DFT results

| compound | symmetry | system | functional | remark | result |
|---|---|---|---|---|---|
| Ti-atom interstitial in amorphous SiCN:H film material with hydrogen concentration of 21 at.% | - | charge +4, Fermi level at mid-gap, mean over cells' lowest sites | r2SCAN | not checked against measurements; the glass is a bond-switching model; the guest binds to a flaw of the glass in some cells; the glass settled further in some cells | solution energy (against bulk Ti) 3.52 eV; solution energy (against a free Ti atom) -1.12 eV |
| Co | P63/mmc | interstitial C, ferromagnetic, most stable site, C next to 6 Co, C taken from diamond | PBEsol on rescaled RPBE geometries | the same calculation in RPBE missed its lab check on heats of solution | solution energy (without zero-point energy) 0.66 eV |
| HfB2 | P6/mmm | interstitial Pt | r2SCAN | not checked against measurements; may not be converged with the cell's size; it pushes an atom of B off its site | solution energy (against bulk Pt) 8.11 eV |
| NbC | Fm-3m | Sc on Nb's site | PBEsol on r2SCAN geometries | not checked against measurements; the ideal crystal is unstable in this method | solution energy (against bulk Sc and bulk Nb) -0.69 eV |
| extra Ir atom in borosilicate glass with four B to 15 Si | - | charge +2, Fermi level at mid-gap, mean over cells' lowest sites | r2SCAN | not checked against measurements; the glass is a bond-switching model | solution energy (against bulk Ir) 8.01 eV; solution energy (against a free Ir atom) 0.90 eV |
| hafnium(IV) carbide (HfC) | Fm-3m | point defect Sn_{Hf} | PBEsol on r2SCAN geometries | not checked against measurements | solution energy (against bulk Sn and bulk Hf) 6.06 eV |
| rhenium interstitial in amorphous Zr₄₁Si₁₁N₄₈ | - | relaxed from the largest voids, mean over sites | RPBE on r2SCAN geometries | not checked against measurements; a learned potential made the glass | solution energy (against bulk Re) 1.81 eV |
| an extra Ag atom in amorphous HfO2 | - | charge 0, mean over cells' lowest sites | r2SCAN+rVV10 on r2SCAN geometries | not checked against measurements; a learned potential made the glass; an electronic state is unsure; the glass settled further in some cells | solution energy (against bulk Ag) 2.23 eV; solution energy (against a free Ag atom) -0.94 eV |